Calculated properties

crystal; space group; system; functional; remark; result; experiment
CuGaSSe; #156; (11-20) facet, 7.9 Å thin film; PBE; -; ionization energy 5.01 eV; -
ZrSnS4; #12; -; PBE+D3(BJ); -; volume 22.3 Å³/atom; -
Y2Al3InN6; #12; -; r2SCAN; -; calculated band gap 1.91 eV; -
InAl4BN6; Cm; -; PBE; doubtful; hole mass (harmonic mean over directions) 0.935 m_e; -
SnPtSSe3; #156; neutral Pt vacancy (VPt), supercell size: 24 atoms, reference: pure elements; optB88-vdW; doubtful: it includes the strain energy of another functional's geometry; formation energy 2.98 eV; -
NaTiAsCl; R3m; (11-20) surface, 5.2 Å film; LDA; -; density of states within about 0.2 eV of the Fermi level 0.578 states/eV per atom; -
Be2YTaSi2; #164; (11-20) facet, 5.6 Å thin film; PBEsol; -; calculated band gap 0.00 eV; -
β-PbO; Pbcm; -; GLLB-SC; -; calculated band gap 3.82 eV; band gap = 2.7 eV (orthorhombic, indirect)
perovskite BaZrS3; Pnma; -; PBE; -; formation energy -1.86 eV/atom; -
In3GaAl2P6; #115; neutral P vacancy (VP) (site 3 of 3), 24-atom supercell; r2SCAN+D3(BJ); -; calculated gap between filled and empty levels 0.000 eV; -
SnSi4C5; #156; neutral C vacancy (VC) (site 3 of 5), 30-atom supercell; BLYP; doubtful: the moment doesn't fit the electron count, so bands are partly filled on this k-mesh; "net spin moment of the cell 0.719 μB; largest spin moment on one atom 0.109 μB"; -
CuPt-type Ga2AsSb; -; (11-20) facet, 8.5 Å thin film; PBE; -; electron affinity 3.96 eV; -